- cubic Ca3SnO(100)/orthorhombic CaSO4(010): r²SCAN+rVV10 with HSE06 band edges valence offset (film less substrate) 6.86 eV, conduction offset (film less substrate) -1.12 eV
- tetragonal TlInSe2(100)/tetragonal CuInSe2(101): r²SCAN+rVV10 with HSE06 band edges valence offset (film less substrate) -0.342 eV, conduction offset (film less substrate) -0.135 eV
- tetragonal AgIn5Se8(001)/tetragonal BaCu2O2(001): r²SCAN+rVV10 with HSE06 band edges valence offset (film less substrate) -0.894 eV, conduction offset (film less substrate) -2.30 eV
- rhombohedral AlF3(0001)/ilmenite-type CaSnO3(0001): r²SCAN+rVV10 with HSE06 band edges valence offset (film less substrate) -8.56 eV, conduction offset (film less substrate) -2.62 eV
- orthorhombic perovskite YScO3(100)/M'-type GdTaO4(001): r²SCAN+rVV10 with HSE06 band edges (remark: 4f levels left out) valence offset (film less substrate) 0.755 eV, conduction offset (film less substrate) 1.46 eV
- cubic PbSe(111)/hexagonal BN(0001): r²SCAN+rVV10 with HSE06 band edges valence offset (film less substrate) 2.78 eV, conduction offset (film less substrate) -2.42 eV
- cubic Rb3AuO(100)/cubic BaTe(100): r²SCAN+rVV10 with HSE06 band edges valence offset (film less substrate) -0.341 eV, conduction offset (film less substrate) -1.41 eV
- P42/n Ag4SiO4(110) on R-3c Al2O3(01-12): r²SCAN+rVV10 with HSE06 band edges valence offset (film less substrate) 1.42 eV, conduction offset (film less substrate) -4.98 eV
- orthorhombic Sc2S3(001)/tetragonal GeO2(100): r²SCAN+rVV10 with HSE06 band edges valence offset (film less substrate) 2.89 eV, conduction offset (film less substrate) 1.07 eV
- R-3m KBiS2(11-20) on R3m GeTe(11-20): r²SCAN+rVV10 with HSE06 band edges valence offset (film less substrate) -1.83 eV, conduction offset (film less substrate) -0.840 eV
- cation-ordered rock-salt Li3NbO4(110)/rhombohedral Sr2NBr(10-14): r²SCAN+rVV10 with HSE06 band edges valence offset (film less substrate) -3.09 eV, conduction offset (film less substrate) -0.488 eV
- hexagonal BaAgP(10-12)/tetragonal Cu2HgSiTe4(110), coincidence cell 2: r²SCAN+rVV10 with HSE06 band edges valence offset (film less substrate) 0.0845 eV, conduction offset (film less substrate) 0.126 eV